{"formula": "m-ZrO2", "case": "Sr–N complex (Sr_Zr–N_O), +3 charge state, on the oxygen site with 3 zirconium neighbors between 2.05 and 2.16 Å", "xc": "r2SCAN", "remark": "such values missed their lab check", "initial-state O 1s core-level shift ΔE_B with respect to the perfect crystal for the atom at 5.5 Å from the defect centre [eV]": 0.73, "initial-state O 1s core-level shift ΔE_B with respect to the perfect crystal for the atom at 5.6 Å from the defect centre [eV]": 0.95}